Calculated properties

| compound | symmetry | functional | result | experiment |
|---|---|---|---|---|
| BaF2 | Cmcm | PBE | formation energy -3.70 eV/atom | BaF2 (Fm-3m): formation enthalpy = -1207.1 kJ/mol, or -4.1703 eV/atom (298 K) |
| Si16Sb8As30Te9 | No. 147 | r²SCAN+rVV10 | volume 26.6 Å³/atom | - |